DFT results

Pt<sub>2</sub>Ag<sub>3</sub> (R-3m); GGA-PBEsol; density of states within about 0.4 eV of the Fermi level 0.394 states/eV per atom
In<sub>2</sub>CoNiSb<sub>2</sub>, (11-20) film, about 9 Å thick ({110} on the underlying cubic axes), with Cu for the outermost Co; GGA-PBEsol; theoretical band gap 0.00 eV
ZrRu<sub>2</sub>SiGe (I4mm); MACE-MPA-0 (machine-learned potential); volume 16.5 Å³ per atom
YNbSi (100) (I4/mmm), 7.9 Å film; HISS; density of states within about 0.2 eV of the Fermi level 0.901 states/eV per atom
ordered AcOBr<sub>0.5</sub>Cl<sub>0.5</sub> (P4mm); DFT-LDA (remark: doubtful: it includes the strain energy of another functional's geometry); energy of mixing from AcOBr and AcOCl in the P4/nmm structure 5.965 meV/atom
ordered Mg<sub>0.25</sub>Cd<sub>0.375</sub>Zn<sub>0.375</sub>S (Pm), neutral Cd vacancy (site 1 of 3), 32-atom cell; r2SCAN meta-GGA; mean outward shift of the defect site's first shell of neighbours -0.064 Å; largest shift of a host atom 0.137 Å
Ag<sub>2</sub>Te<sub>2</sub>Se (P-1), S substituting for Te, 1 in 14; GGA-PBEsol; density of states within about 0.4 eV of the Fermi level 0.498 states/eV per atom
CaZn2Al2 (I4/mmm), (100) surface, 4.1 Å film; r2SCAN meta-GGA; work function 3.68 eV
CsCrP<sub>2</sub>S<sub>7</sub> (C2); GGA-PBEsol; theoretical widest gap near the Fermi level 0.917 eV; theoretical gap between filled and empty levels 0.917 eV
RhPtNiGa (110) (F-43m), 8.4 Å film; N12; work function 4.62 eV
SrNi<sub>2</sub>Ga<sub>2</sub> (I4/mmm); HSE06 hybrid DFT (remark: doubtful: it includes the strain energy of another functional's geometry); energy of formation -0.36 eV per atom
Mg2CdO3 (P2/m); GGA-PBEsol; density 5.369 g/cm³; mean distance to the nearest neighbour 2.170 Å; lattice constant a 5.413 Å; lattice constant b 3.113 Å; lattice constant c 7.673 Å; β of the conventional cell 90.12 °
Lu<sub>2</sub>Te<sub>3</sub> (11-20) (R-3), 7.3 Å film; GGA-PBEsol; ionization potential 5.08 eV
Cu<sub>2</sub>GeSTe<sub>2</sub> (Cm), neutral Cu on the Ge site, 30-atom cell, from the pure elements; HSE06 hybrid DFT (remark: doubtful: it includes the strain energy of another functional's geometry); defect formation energy 0.73 eV
Ga5Al3P8 (Pm), Si substituting for P (site 1 of 8), 1 in 16; r²SCAN+rVV10 (remark: doubtful: the moment doesn't fit the electron count, so bands are partly filled on this k-mesh); net spin moment of the cell 0.533 μB; largest spin moment on one atom 0.115 μB
ScTeSe (Cmcm), (010) surface, 14.5 Å film; r²SCAN+rVV10; density of states within about 0.2 eV of the Fermi level 0.783 states/eV per atom
SnPt<sub>2</sub>SSe<sub>5</sub> (P3m1), Te substituting for S, 1 in 4; r²SCAN+D3(BJ)-ATM; substitution energy 0.02 eV
RbAlPH (P63mc), (11-20) surface, 7.9 Å film; HLE17; electron affinity 1.92 eV
Mg<sub>2</sub>Cr<sub>3</sub>GaS<sub>8</sub> (R-3m), neutral Mg vacancy, 28-atom cell, from the pure elements; HSE06 hybrid DFT (remark: not the ground state; doubtful: it includes the strain energy of another functional's geometry); defect formation energy 5.27 eV
Sc<sub>5</sub>AgSe<sub>8</sub> (I-4m2), Zr substituting for Sc (4-fold site), 1 in 10; GGA-PBEsol; substitution energy 1.57 eV
CaScHf<sub>2</sub>N<sub>4</sub> (Imma); BEEF-vdW; density of states within about 0.4 eV of the Fermi level 0.171 states/eV per atom
Ti<sub>3</sub>Al<sub>2</sub> (R-3m), Nb substituting for Ti (next to 7 Al and 7 Ti), 1 in 21; PET-OMat-S (machine-learned potential); substitution energy 0.24 eV
chalcopyrite AgGaSe2 (I-42d); AM05; theoretical widest gap near the Fermi level 0.350 eV; theoretical gap between filled and empty levels 0.350 eV [measured: band gap 1.83 eV]
ZrGaSe (100) (P4/nmm), 7.3 Å film; HSE06 hybrid DFT (remark: doubtful); density of states within about 0.2 eV of the Fermi level 0.369 states/eV per atom
Zr3Ti2NbSn2Pb (Amm2); r2SCAN meta-GGA; mean distance from Nb to its 4 nearest neighbours 2.841 Å
Ca3PClIBr (Pmmm); r²SCANh; volume 29.8 Å³ per atom
Ga3AlPSb3, (11-20) film, about 8 Å thick (on the ordered crystal's own axes); HISS; theoretical smallest direct gap 1.906 eV
TiFeCo<sub>4</sub> (F-43m), Ni substituting for Co, 1 in 16; GGA-PBEsol (remark: doubtful); lattice constant a 6.509 Å; mean distance from the doped site to its 6 nearest neighbours 2.313 Å; change in volume per atom 0.034 %
BiInTe<sub>3</sub> (P2<sub>1</sub>/m), sheet, 2 layers; r²SCAN+D3(BJ); ionization potential 5.22 eV
MgNbOsGa (F-43m); GGA-PBEsol; bulk modulus 182 GPa
MgGa<sub>2</sub>Se<sub>2</sub>Te<sub>2</sub> (P1); r2SCAN meta-GGA; elastic Debye temperature 214.1 K
LaH<sub>2</sub>F (P6<sub>3</sub>mc); HSE06 hybrid DFT; theoretical band gap 3.70 eV